{"compound": "La-doped m-ZrO2 (space group P21/c), 6.25 cat.% La, with 1.56% compensating and 1.56% uncompensated vacancies on the O sites", "system": "σ = 0, single SQS configuration, Zr30La2O62", "method": "DFT (LDA)", "remark": "not checked against measurements", "calculated band-gap energy (counting any defect levels) [eV]": 0.16}
{"compound": "rutile TiO2", "system": "(101) film at -3% biaxial strain, space group P21/c", "method": "G0W0@PBEsol on r2SCAN+rVV10 geometries", "remark": "not checked against measurements", "calculated band-gap energy [eV]": 3.52}
{"compound": "wurtzite Al0.75Sc0.25N with Be on 4.17% of the cation sites and O on 4.17% of the anion sites", "system": "stress-free, one quasi-random Al34Sc12Be2N46O2 cell, lowest unconstrained path found for polarization reversal in 48 formula units", "method": "HSE06 on r2SCAN+rVV10 geometries", "calculated band-gap energy (at the transition state) [eV]": 4.18}
{"compound": "polar o-HfO2 with 3.12% of the cations replaced by Mg and 1.56% of the O sites left vacant as compensation", "system": "Hf31MgO63 SQS supercell, one configuration, matched to the polar phase's (111) plane at +3% biaxial strain, own lowest-energy orientation", "method": "HSE06 on r2SCAN+rVV10 geometries", "remark": "not checked against measurements", "calculated band-gap energy (counting any defect levels) [eV]": 5.41}
{"compound": "wurtzite GaN with Y on 8.33% of the cation sites", "system": "(0001) film at -3% biaxial strain, one quasi-random Ga44Y4N48 cell, uniform polarization reversal through the layered hexagonal structure", "method": "HSE06 on r2SCAN+rVV10 geometries", "calculated band-gap energy (at the transition state) [eV]": 2.78}
{"compound": "tetragonal (P42/nmc) phase of HfO2 doped with Ba on 3.12% of cation sites, with 1.56% of the O sites vacant for charge compensation", "system": "Hf31BaO63 SQS supercell, one configuration, matched to the polar phase's (111) plane at -2% biaxial strain, own lowest-energy orientation", "method": "DFT (PBEsol)", "remark": "not checked against measurements; the tetragonal cell is distorted, and is tetragonal only on average", "calculated band-gap energy (counting any defect levels) [eV]": 4.10}
{"compound": "tetragonal (P42/nmc) phase of ZrO2 doped with La on 6.25% of cation sites, with 1.56% of the O sites vacant for charge compensation", "system": "Zr30La2O63 SQS supercell, one configuration, matched to the polar phase's (001) plane at -3% biaxial strain, own lowest-energy orientation", "method": "DFT (PBEsol)", "remark": "not checked against measurements", "calculated band-gap energy (counting any defect levels) [eV]": 3.96}
{"compound": "perovskite LaLuO3", "system": "(001) film at -2% biaxial strain, space group P21/m", "method": "DD-PBE0 on r2SCAN+rVV10 geometries", "remark": "not checked against measurements; 4f levels left out", "calculated band-gap energy [eV]": 6.91}
{"compound": "magnesium-doped wurtzite ZnO (33.3% of cation sites)", "system": "(0001) film, in-plane biaxial strain +2%, a single quasi-random Zn32Mg16O48 configuration, best (lowest) unconstrained path found for reversing P in 48 f.u.", "method": "HSE06 on r2SCAN+rVV10 geometries", "calculated band-gap energy (at the transition state) [eV]": 3.36}
{"compound": "anatase TiO2 with 1 La for Ti and 1 V for Ti in 8 formula units", "system": "lowest arrangement found, stress-free, space group Cm", "method": "HSE06 on r2SCAN+rVV10 geometries", "remark": "not checked against measurements; functionals give different space groups", "calculated band-gap energy [eV]": 3.47}
{"compound": "boron-doped wurtzite AlN (16.7% of cation sites)", "system": "σ = 0, Al40B8N48 SQS (one configuration), lowest path found for P reversal of 48 f.u., no constraint on the path", "method": "HSE06 on r2SCAN+rVV10 geometries", "calculated band-gap energy (at the transition state) [eV]": 5.36}
{"compound": "boron-doped wurtzite Al0.67Sc0.33N (8.33% of cation sites)", "system": "(0001) film, in-plane biaxial strain -2%, a single quasi-random Al28Sc16B4N48 configuration, best (lowest) unconstrained path found for reversing P in 48 f.u.", "method": "HSE06 on r2SCAN+rVV10 geometries", "calculated band-gap energy (at the transition state) [eV]": 3.81}
{"compound": "tetragonal P42/nmc Hf0.5Zr0.5O2 co-doped with Al on 12.5% of cation sites and F on 6.25% of anion sites", "system": "σ = 0, single SQS configuration, Hf14Zr14Al4O60F4", "method": "hybrid DFT (HSE06)", "remark": "not checked against measurements; the tetragonal cell is distorted, and is tetragonal only on average", "calculated band-gap energy (counting any defect levels) [eV]": 5.86}
{"compound": "Gd-substituted Al0.83Sc0.17N in the layered hexagonal phase, kept flat, with Gd at 16.7% cation-site occupancy", "system": "σ = 0, single SQS configuration, Al32Sc8Gd8N48", "method": "HSE06 on r2SCAN+rVV10 geometries", "remark": "this method missed its lab check; 4f levels left out", "calculated band-gap energy (counting any defect levels) [eV]": 2.41}
{"compound": "Y-substituted polar orthorhombic HfO2 with Y on 6.25% of cation sites, having compensating vacancies on 1.56% and uncompensated vacancies on 3.12% of its O sites", "system": "σ = 0, single SQS configuration, Hf30Y2O61", "method": "HSE06 on r2SCAN+rVV10 geometries", "remark": "not checked against measurements; an electronic state is unsure", "calculated band-gap energy (counting any defect levels) [eV]": 1.51}
{"compound": "polar orthorhombic (Pca21) HfO2 with Zr on 25% of the cation sites", "system": "stress-free, one quasi-random Hf24Zr8O64 cell, uniform polarization reversal with the polar and spacer layers swapping roles", "method": "HSE06 on r2SCAN+rVV10 geometries", "remark": "another path to the same state is lower", "calculated band-gap energy (at the transition state) [eV]": 6.46}
{"compound": "polar o-ZrO2 with 3.12% of the cations replaced by Ca and 1.56% of the O sites left vacant as compensation", "system": "(111) thin film, in-plane biaxial strain -1%, one Zr31CaO63 quasirandom supercell, homogeneous ferroelectric switching with the path passing through the tetragonal polymorph", "method": "HSE06 on r2SCAN+rVV10 geometries", "calculated band-gap energy (at the transition state) [eV]": 5.29}
{"compound": "tetragonal (P42/nmc) HfO2 with Al on 6.25% of the cation sites and compensating vacancies on 1.56% of the O sites", "system": "clamped to the polar phase's (111) plane at -1% biaxial strain, in its own lowest orientation, one quasi-random Hf30Al2O63 cell", "method": "HSE06 on r2SCAN+rVV10 geometries", "remark": "not checked against measurements; the tetragonal cell is distorted, and is tetragonal only on average", "calculated band-gap energy (counting any defect levels) [eV]": 5.86}
{"compound": "magnesium- and hafnium-codoped wurtzite AlN, with 12.5% and 12.5% of cation sites occupied, respectively", "system": "σ = 0, single SQS configuration, Al36Mg6Hf6N48", "method": "HSE06 on r2SCAN+rVV10 geometries", "remark": "this method missed its lab check", "calculated band-gap energy (counting any defect levels) [eV]": 3.29}
{"compound": "Hf0.5Zr0.5O2 (polar orthorhombic, No. 29) doped with Al and Ta on 6.25% and 6.25% of the cation sites respectively", "system": "zero external stress, single Hf14Zr14Al2Ta2O64 SQS cell, concerted ferroelectric switching by O migration across the cation layers via Pbcm", "method": "HSE06 on r2SCAN+rVV10 geometries", "calculated band-gap energy (at the transition state) [eV]": 5.19}
{"compound": "scandium-doped wurtzite GaN (33.3% of cation sites)", "system": "(0001) film, in-plane biaxial strain -2%, a single quasi-random Ga32Sc16N48 configuration, best (lowest) unconstrained path found for reversing P in 48 f.u.", "method": "HSE06 on r2SCAN+rVV10 geometries", "calculated band-gap energy (at the transition state) [eV]": 3.46}
{"compound": "P21/c monoclinic phase of ZrO2 with Lu dopants at 12.5% of cation sites and charge-neutralizing O vacancies at 3.12% of sites", "system": "σ = 0, single SQS configuration, Zr28Lu4O62", "method": "DFT (r2SCAN)", "remark": "not checked against measurements", "calculated band-gap energy (counting any defect levels) [eV]": 3.85}
{"compound": "SrHfO3 (perovskite, 8 f.u.) with 1 Mg-for-Hf and 2 Nb-for-Hf substitutions", "system": "most stable of the configurations tested, unstressed P-1 structure", "method": "HSE06 on r2SCAN+rVV10 geometries", "remark": "not checked against measurements", "calculated band-gap energy [eV]": 4.55}
{"compound": "La-substituted GaN in the layered hexagonal phase, kept flat, with La at 33.3% cation-site occupancy", "system": "+2% biaxial strain relative to the wurtzite phase's (0001) plane, one Ga32La16N48 SQS cell", "method": "HSE06 on r2SCAN+rVV10 geometries", "remark": "this method missed its lab check", "calculated band-gap energy (counting any defect levels) [eV]": 2.08}
{"compound": "scandium-doped wurtzite GaN (29.2% of cation sites)", "system": "σ = 0, single SQS configuration, Ga34Sc14N48", "method": "HSE06 on r2SCAN+rVV10 geometries", "remark": "this method missed its lab check", "calculated band-gap energy (counting any defect levels) [eV]": 3.74}
{"compound": "magnesium- and titanium-codoped wurtzite AlN, with 8.33% and 8.33% of cation sites occupied, respectively", "system": "(0001) film, equibiaxial strain -3%, one SQS realization, cell contents Al40Mg4Ti4N48", "method": "HSE06 on r2SCAN+rVV10 geometries", "remark": "this method missed its lab check", "calculated band-gap energy (counting any defect levels) [eV]": 3.24}
{"compound": "Ba-alloyed SrTiO3 perovskite with 1 Ba on the Sr sublattice per 4 formula units", "system": "(001)-oriented film under 0% biaxial strain, space group Pm", "method": "HSE06 on r2SCAN+rVV10 geometries", "remark": "not checked against measurements; for one orientation of the dopants", "calculated band-gap energy [eV]": 3.51}
{"compound": "polar orthorhombic (Pca21) ZrO2 with Ce on 25% of the cation sites", "system": "stress-free, one quasi-random Zr24Ce8O64 cell", "method": "hybrid DFT (HSE06)", "remark": "not checked against measurements; the polar phase is strongly distorted", "calculated band-gap energy (counting any defect levels) [eV]": 3.90}
{"compound": "charge-compensated Gd/Si co-doped polar orthorhombic ZrO2 (Pca2_1) with Gd on 6.25% and Si on 3.12% of cation sites and vacancies on 1.56% of O sites", "system": "σ = 0, Zr29Gd2SiO63 SQS (one configuration), lowest path found for P reversal of 32 f.u., no constraint on the path", "method": "HSE06 on r2SCAN+rVV10 geometries", "remark": "4f levels left out", "calculated band-gap energy (at the transition state) [eV]": 5.09}
{"compound": "rock-salt MgO with 4 Be for Mg in 16 formula units", "system": "one quasi-random cell, (111) film at -2% biaxial strain, space group P1", "method": "HSE06 on r2SCAN+rVV10 geometries", "remark": "not checked against measurements; for one orientation of the dopants", "calculated band-gap energy [eV]": 6.54}
{"compound": "(100)-oriented 180° domain boundary in polar orthorhombic ZrO2, space group Pca2_1", "system": "with the tetragonal pattern reversed and the polar layers in register, strained across the polar axis by 0% along a and +3% along b", "method": "r2SCAN+rVV10", "remark": "not checked against measurements", "calculated band-gap energy (of a single domain, on the supercell's k-mesh) [eV]": 4.31, "calculated band-gap energy (with the walls, on the supercell's k-mesh) [eV]": 4.35, "ΔE_VBM relative to a single domain [eV]": -0.03, "CBO relative to a single domain [eV]": 0.01}
{"compound": "perovskite CaTiO3 with 2 Y for Ca and 1 Ca vacancy in 8 formula units", "system": "lowest arrangement found, stress-free, space group Pm", "method": "r2SCAN+rVV10", "remark": "not checked against measurements", "calculated band-gap energy [eV]": 2.98}